Within PBEsol + Boltzmann transport with a constant mean free path, YIr₄B₄ [P4₂/n] (DFT-r2SCAN optimised crystal structure) (remark: not checked against measurements) is found to have a transverse ordinary magnetoresistance Δρ/ρ_0 (three-axis mean, B × mean free path = 100 T·nm) of 2.3 %, a transverse ordinary magnetoresistance Δρ/ρ_0 (three-axis mean, B × mean free path = 1000 T·nm) of 57 %, a longitudinal orbital MR ratio [ρ(B) − ρ(0)]/ρ(0) at Bℓ = 100 T nm, three-axis mean of 1.0 % and a longitudinal orbital MR ratio [ρ(B) − ρ(0)]/ρ(0) at Bℓ = 1000 T nm, three-axis mean of 26 %.
Within LAK + Boltzmann transport with a constant mean free path, LiSr₂Ge₃ [Fmmm] (crystal structure from r²SCAN, cell edges a, b, c in order of increasing length) (remark: not checked against measurements) is found to have a transverse ordinary magnetoresistance Δρ/ρ_0 (three-axis mean, B × mean free path = 100 T·nm) of 0.98 %, a transverse ordinary magnetoresistance Δρ/ρ_0 (three-axis mean, B × mean free path = 1000 T·nm) of 45 %, a longitudinal orbital MR ratio [ρ(B) − ρ(0)]/ρ(0) at Bℓ = 100 T nm, three-axis mean of 0.26 % and a longitudinal orbital MR ratio [ρ(B) − ρ(0)]/ρ(0) at Bℓ = 1000 T nm, three-axis mean of 3.8 %.
Within HSE06 + Boltzmann transport with a constant mean free path, SrNiGe₂ [Cmcm] (r2SCAN-relaxed structure, c < a < b) (remark: not checked against measurements) is found to have a transverse ordinary magnetoresistance Δρ/ρ_0 (three-axis mean, B × mean free path = 100 T·nm) of 1.6 %, a transverse ordinary magnetoresistance Δρ/ρ_0 (three-axis mean, B × mean free path = 1000 T·nm) of 40 %, a longitudinal orbital MR ratio [ρ(B) − ρ(0)]/ρ(0) at Bℓ = 100 T nm, three-axis mean of 0.60 % and a longitudinal orbital MR ratio [ρ(B) − ρ(0)]/ρ(0) at Bℓ = 1000 T nm, three-axis mean of 13 %.
Within r²SCAN + Boltzmann transport with a constant mean free path, YZnSn [P6₃/mmc] (DFT-r2SCAN optimised crystal structure) (remark: not checked against measurements) is found to have a transverse ordinary magnetoresistance Δρ/ρ_0 (three-axis mean, B × mean free path = 100 T·nm) of 2.0 %, a transverse ordinary magnetoresistance Δρ/ρ_0 (three-axis mean, B × mean free path = 1000 T·nm) of 54 %, a longitudinal orbital MR ratio [ρ(B) − ρ(0)]/ρ(0) at Bℓ = 100 T nm, three-axis mean of 0.57 % and a longitudinal orbital MR ratio [ρ(B) − ρ(0)]/ρ(0) at Bℓ = 1000 T nm, three-axis mean of 5.6 %.
luberoite (Pt₅Se₄) (r2SCAN-optimized geometry with lattice parameters b < a < c) was studied in PBEsol + Boltzmann transport with a constant mean free path (remark: not checked against measurements), where its transverse ordinary magnetoresistance Δρ/ρ_0 (three-axis mean, B × mean free path = 100 T·nm) equals 4.5 %, its transverse ordinary magnetoresistance Δρ/ρ_0 (three-axis mean, B × mean free path = 1000 T·nm) equals 100 %, its longitudinal orbital MR ratio [ρ(B) − ρ(0)]/ρ(0) at Bℓ = 100 T nm, three-axis mean equals 3.0 % and its longitudinal orbital MR ratio [ρ(B) − ρ(0)]/ρ(0) at Bℓ = 1000 T nm, three-axis mean equals 50 %.
Within r²SCAN+SOC + Boltzmann transport with a constant mean free path, YTe₂ [P4/nmm] (DFT-r2SCAN optimised crystal structure) (remark: not checked against measurements; without dispersion, so weakly bound layers or chains may lie too far apart) is found to have a transverse ordinary magnetoresistance Δρ/ρ_0 (three-axis mean, B × mean free path = 100 T·nm) of 1.6 %, a transverse ordinary magnetoresistance Δρ/ρ_0 (three-axis mean, B × mean free path = 1000 T·nm) of 74 %, a longitudinal orbital MR ratio [ρ(B) − ρ(0)]/ρ(0) at Bℓ = 100 T nm, three-axis mean of 0.10 % and a longitudinal orbital MR ratio [ρ(B) − ρ(0)]/ρ(0) at Bℓ = 1000 T nm, three-axis mean of 1.8 %.
CsCl-type LuCd (DFT-r2SCAN optimised crystal structure) was studied in PBEsol + Boltzmann transport with a constant mean free path (remark: not checked against measurements), where its transverse ordinary magnetoresistance Δρ/ρ_0 (three-axis mean, B × mean free path = 100 T·nm) equals 1.6 %, its transverse ordinary magnetoresistance Δρ/ρ_0 (three-axis mean, B × mean free path = 1000 T·nm) equals 27 %, its longitudinal orbital MR ratio [ρ(B) − ρ(0)]/ρ(0) at Bℓ = 100 T nm, three-axis mean equals 0.36 % and its longitudinal orbital MR ratio [ρ(B) − ρ(0)]/ρ(0) at Bℓ = 1000 T nm, three-axis mean equals 5.9 %.
TaSe₃ [P2₁/m] (r2SCAN-optimized geometry with lattice parameters b < a < c) was studied in r²SCAN+SOC + Boltzmann transport with a constant mean free path (remark: not checked against measurements; without dispersion, so weakly bound layers or chains may lie too far apart; its Fermi surface is small, so slight doping could change this greatly), where its transverse ordinary magnetoresistance Δρ/ρ_0 (three-axis mean, B × mean free path = 100 T·nm) equals 3.9 %, its transverse ordinary magnetoresistance Δρ/ρ_0 (three-axis mean, B × mean free path = 1000 T·nm) equals 120 %, its longitudinal orbital MR ratio [ρ(B) − ρ(0)]/ρ(0) at Bℓ = 100 T nm, three-axis mean equals 1.4 % and its longitudinal orbital MR ratio [ρ(B) − ρ(0)]/ρ(0) at Bℓ = 1000 T nm, three-axis mean equals 25 %.